First-principles data

* gas-phase reaction BiMe2(OH) → BiMe2 + OH: a collision-limit estimate on PBE0-D3(BJ) (remark: not checked against measurements) log10 of an upper bound on the high-pressure rate constant in s⁻¹ at 200 °C -15.2, log10 of an upper bound on the high-pressure rate constant in s⁻¹ at 300 °C -9.5, log10 of an upper bound on the high-pressure rate constant in s⁻¹ at 400 °C -5.6
* gas-phase reaction Hf(MeCp)Cl3 → Hf(MeCp)Cl2 + Cl: a collision-limit estimate on r2SCAN-D4//PBE0-D3(BJ) (remark: not checked against measurements) log10 of an upper bound on the high-pressure rate constant in s⁻¹ at 200 °C -36.6, log10 of an upper bound on the high-pressure rate constant in s⁻¹ at 300 °C -27.2, log10 of an upper bound on the high-pressure rate constant in s⁻¹ at 400 °C -20.7
* gas-phase reaction YCl3(OH2) → YCl3 + H2O: a collision-limit estimate on CCSD(T)//PBE0-D3(BJ) (remark: not checked against measurements) log10 of an upper bound on the high-pressure rate constant in s⁻¹ at 200 °C 3.5, log10 of an upper bound on the high-pressure rate constant in s⁻¹ at 300 °C 5.7, log10 of an upper bound on the high-pressure rate constant in s⁻¹ at 400 °C 7.3
* gas-phase reaction [Ca(Me-amd)2]2 → 2 Ca(Me-amd)2, Me-amd: N,N'-dimethylacetamidinato: a collision-limit estimate on r2SCAN-D4//PBE0-D3(BJ) (remark: not checked against measurements) log10 of an upper bound on the high-pressure rate constant in s⁻¹ at 200 °C 0.1, log10 of an upper bound on the high-pressure rate constant in s⁻¹ at 300 °C 3.5, log10 of an upper bound on the high-pressure rate constant in s⁻¹ at 400 °C 5.9
* gas-phase reaction SiH3(NiPr2) → SiH2(NiPr2) + H: a collision-limit estimate on PBE0-D3(BJ) (remark: not checked against measurements) log10 of an upper bound on the high-pressure rate constant in s⁻¹ at 200 °C -22.0, log10 of an upper bound on the high-pressure rate constant in s⁻¹ at 300 °C -15.2, log10 of an upper bound on the high-pressure rate constant in s⁻¹ at 400 °C -10.4
* gas-phase reaction Fe(CO)4(NCMe) → Fe(CO)4 + MeCN, NCMe: acetonitrile: a collision-limit estimate on CCSD(T)//PBE0-D3(BJ) (remark: not checked against measurements; a ground state's spin is unsure; a large T1 diagnostic) log10 of an upper bound on the high-pressure rate constant in s⁻¹ at 200 °C 4.8, log10 of an upper bound on the high-pressure rate constant in s⁻¹ at 300 °C 7.3, log10 of an upper bound on the high-pressure rate constant in s⁻¹ at 400 °C 9.1
* gas-phase reaction NiMe2(cod) → NiMe(cod) + Me, cod: 1,5-cyclooctadiene: a collision-limit estimate on PBE0-D3(BJ) (remark: not checked against measurements) log10 of an upper bound on the high-pressure rate constant in s⁻¹ at 200 °C 1.3, log10 of an upper bound on the high-pressure rate constant in s⁻¹ at 300 °C 4.4, log10 of an upper bound on the high-pressure rate constant in s⁻¹ at 400 °C 6.6
* gas-phase reaction [AlMe2(OtBu)]2 → 2 AlMe2(OtBu): a collision-limit estimate on ωB97M-V//PBE0-D3(BJ) (remark: not checked against measurements) log10 of an upper bound on the high-pressure rate constant in s⁻¹ at 200 °C -6.9, log10 of an upper bound on the high-pressure rate constant in s⁻¹ at 300 °C -2.0, log10 of an upper bound on the high-pressure rate constant in s⁻¹ at 400 °C 1.4
* the gas-phase reaction Mo(NtBu)2(OiPr)2 → Mo(NtBu)2(OiPr) + OiPr: a collision-limit estimate on r2SCAN-D4//PBE0-D3(BJ) (remark: not checked against measurements) log10 of an upper bound on the high-pressure rate constant in s⁻¹ at 200 °C -21.3, log10 of an upper bound on the high-pressure rate constant in s⁻¹ at 300 °C -13.9, log10 of an upper bound on the high-pressure rate constant in s⁻¹ at 400 °C -8.7
* the gas-phase reaction SiBr(OMe)3 → SiBr(OMe)2 + OMe: a collision-limit estimate on r2SCAN-D4//PBE0-D3(BJ) (remark: not checked against measurements) log10 of an upper bound on the high-pressure rate constant in s⁻¹ at 200 °C -31.8, log10 of an upper bound on the high-pressure rate constant in s⁻¹ at 300 °C -22.8, log10 of an upper bound on the high-pressure rate constant in s⁻¹ at 400 °C -16.5
* gas-phase reaction Si(CH2tBu)F3 → SiF3 + CH2tBu: a collision-limit estimate on ωB97M-V//PBE0-D3(BJ) (remark: not checked against measurements) log10 of an upper bound on the high-pressure rate constant in s⁻¹ at 200 °C -26.5, log10 of an upper bound on the high-pressure rate constant in s⁻¹ at 300 °C -18.3, log10 of an upper bound on the high-pressure rate constant in s⁻¹ at 400 °C -12.6
* gas-phase reaction [Cu(OtBu)]2 → 2 Cu(OtBu): a collision-limit estimate on CCSD(T)//PBE0-D3(BJ) (remark: not checked against measurements) log10 of an upper bound on the high-pressure rate constant in s⁻¹ at 200 °C -8.9, log10 of an upper bound on the high-pressure rate constant in s⁻¹ at 300 °C -3.9, log10 of an upper bound on the high-pressure rate constant in s⁻¹ at 400 °C -0.5
* the gas-phase reaction [InH2I]2 → 2 InH2I: a collision-limit estimate on r2SCAN-D4//PBE0-D3(BJ) (remark: not checked against measurements) log10 of an upper bound on the high-pressure rate constant in s⁻¹ at 200 °C 5.6, log10 of an upper bound on the high-pressure rate constant in s⁻¹ at 300 °C 7.8, log10 of an upper bound on the high-pressure rate constant in s⁻¹ at 400 °C 9.3
* gas-phase reaction Ge(NEt2)2 → Ge(NEt2) + NEt2: a collision-limit estimate on r2SCAN-D4//PBE0-D3(BJ) (remark: not checked against measurements) log10 of an upper bound on the high-pressure rate constant in s⁻¹ at 200 °C -7.8, log10 of an upper bound on the high-pressure rate constant in s⁻¹ at 300 °C -2.9, log10 of an upper bound on the high-pressure rate constant in s⁻¹ at 400 °C 0.5
* gas-phase reaction CrCl2 → CrCl + Cl: a collision-limit estimate on ωB97M-V//PBE0-D3(BJ) (remark: not checked against measurements) log10 of an upper bound on the high-pressure rate constant in s⁻¹ at 200 °C -25.1, log10 of an upper bound on the high-pressure rate constant in s⁻¹ at 300 °C -18.0, log10 of an upper bound on the high-pressure rate constant in s⁻¹ at 400 °C -13.0
* gas-phase reaction RuCp(SiH3)(CO)2 → RuCp(CO)2 + SiH3: a collision-limit estimate on ωB97M(2)//PBE0-D3(BJ) (remark: not checked against measurements) log10 of an upper bound on the high-pressure rate constant in s⁻¹ at 200 °C -16.7, log10 of an upper bound on the high-pressure rate constant in s⁻¹ at 300 °C -10.5, log10 of an upper bound on the high-pressure rate constant in s⁻¹ at 400 °C -6.2
* gas-phase reaction Fe(chd)(CO)3 → Fe(CO)3 + chd, chd: 1,3-cyclohexadiene: a collision-limit estimate on ωB97M(2)//PBE0-D3(BJ) (remark: not checked against measurements; far from the other functionals) log10 of an upper bound on the high-pressure rate constant in s⁻¹ at 200 °C -24.4, log10 of an upper bound on the high-pressure rate constant in s⁻¹ at 300 °C -16.4, log10 of an upper bound on the high-pressure rate constant in s⁻¹ at 400 °C -10.8
* gas-phase reaction P(iPr)Cl2 → PCl2 + iPr: a collision-limit estimate on ωB97M-V//PBE0-D3(BJ) (remark: not checked against measurements) log10 of an upper bound on the high-pressure rate constant in s⁻¹ at 200 °C -11.0, log10 of an upper bound on the high-pressure rate constant in s⁻¹ at 300 °C -5.7, log10 of an upper bound on the high-pressure rate constant in s⁻¹ at 400 °C -1.9
* gas-phase reaction TiCp2(OEt)2 → TiCp2(OEt) + OEt: a collision-limit estimate on r2SCAN-D4//PBE0-D3(BJ) (remark: not checked against measurements) log10 of an upper bound on the high-pressure rate constant in s⁻¹ at 200 °C -10.5, log10 of an upper bound on the high-pressure rate constant in s⁻¹ at 300 °C -5.0, log10 of an upper bound on the high-pressure rate constant in s⁻¹ at 400 °C -1.1
* gas-phase reaction MoF5(NHtBu) → MoF5 + NHtBu: a collision-limit estimate on r2SCAN-D4//PBE0-D3(BJ) (remark: not checked against measurements) log10 of an upper bound on the high-pressure rate constant in s⁻¹ at 200 °C -4.8, log10 of an upper bound on the high-pressure rate constant in s⁻¹ at 300 °C -0.3, log10 of an upper bound on the high-pressure rate constant in s⁻¹ at 400 °C 2.8
* gas-phase reaction GeCl3Br → GeCl3 + Br: a collision-limit estimate on ωB97M(2)//PBE0-D3(BJ) (remark: not checked against measurements) log10 of an upper bound on the high-pressure rate constant in s⁻¹ at 200 °C -17.8, log10 of an upper bound on the high-pressure rate constant in s⁻¹ at 300 °C -11.7, log10 of an upper bound on the high-pressure rate constant in s⁻¹ at 400 °C -7.5
* gas-phase reaction Cu(NEtMe) → Cu + NEtMe: a collision-limit estimate on PBE0-D3(BJ) (remark: not checked against measurements) log10 of an upper bound on the high-pressure rate constant in s⁻¹ at 200 °C -2.5, log10 of an upper bound on the high-pressure rate constant in s⁻¹ at 300 °C 0.8, log10 of an upper bound on the high-pressure rate constant in s⁻¹ at 400 °C 3.1
* gas-phase reaction GeMe3(hfac) → GeMe3 + hfac, hfac: hexafluoroacetylacetonato: a collision-limit estimate on ωB97M(2)//PBE0-D3(BJ) (remark: not checked against measurements) log10 of an upper bound on the high-pressure rate constant in s⁻¹ at 200 °C -21.3, log10 of an upper bound on the high-pressure rate constant in s⁻¹ at 300 °C -14.0, log10 of an upper bound on the high-pressure rate constant in s⁻¹ at 400 °C -8.9
* the gas-phase reaction GaMe3(thf) → GaMe3 + THF, thf: tetrahydrofuran: a collision-limit estimate on ωB97M-V//PBE0-D3(BJ) (remark: not checked against measurements) log10 of an upper bound on the high-pressure rate constant in s⁻¹ at 200 °C 11.6, log10 of an upper bound on the high-pressure rate constant in s⁻¹ at 300 °C 12.7